Calculated properties

Task: estimate the r²SCAN result for Sc2CuGa3 in Pmm2.
Answer: elongation of the equilibrium shape 1.02, flatness of the equilibrium shape 1.25, mean surface energy of the equilibrium shape 1.307 J/m², formation energy of a 5 nm particle -0.419 eV per atom and sphericity of the equilibrium shape 0.93

Q: What does r2SCAN+rVV10 give for CuNb2Te4 in P21/m?
A: The density is 7.27 g/cm³, the energy above competing phases is 27 meV/atom, the cohesive energy is 4.40 eV/atom and the states at Fermi level is 0.45 per eV per atom.

Q: What does RPBE give for the (10-10) facet of PdAuSn2 in P-3m1?
A: The work function is 4.1 eV.

Q: What does RPBE give for Zr3Hg in Pm-3n (remark: −2.24 eV and −1.82 eV on other faces)?
A: The adsorption energy of OH by RPBE is -2.078 eV.